Calculated properties

## platinum telluride Pt<sub>3</sub>Te<sub>2</sub> (R32, No. 155)
DFT-PBEsol results
formation enthalpy: -0.23 eV/atom

## intermetallic Ca<sub>2</sub>Pd<sub>3</sub>Ag (P6<sub>3</sub>/mmc, No. 194), neutral vacant palladium site (VPd), cell size N<sub>atoms</sub> = 36
DFT-r2SCAN results
avg. 1NN radial relaxation around the defect (+ outward, − inward): -0.038 Å
greatest distance moved by any host atom: 0.097 Å

## intermetallic BaCa<sub>2</sub>LaNi (P4/mmm, No. 123)
DFT-r2SCAN results
density of states within about 0.4 eV of the Fermi energy: 0.893 states/eV per atom

## intermetallic Pt<sub>8</sub>Ni(100) surface (I4/mmm, No. 139), thickness t = 16.5 Å
GAM results
density of states within about 0.2 eV of the Fermi energy: 1.584 states/eV per atom
spin polarization P close to the Fermi level: -36.95 %
highest spin magnetic moment among all atomic sites: 0.944 μ_B

## Ti4CuBi2 (I4/mcm), (101) surface, 4.4 Å film
DFT (LDA) results
vacuum work function: 4.39 eV

## intermetallic Sc<sub>3</sub>RhCu<sub>2</sub> (P-3m1, No. 164)
SevenNet-l3i5 (machine-learned potential) results
formation enthalpy: -0.54 eV/atom

## AuCu2Sn4 (R-3m)
PET-OMat-S (machine-learned potential) results
incompressibility: 69 GPa

## Zn<sub>2</sub>Hg<sub>3</sub>SeTe<sub>4</sub> (Imm2, No. 44)
DFT-HSE06 results
calculated band-gap energy: 0.54 eV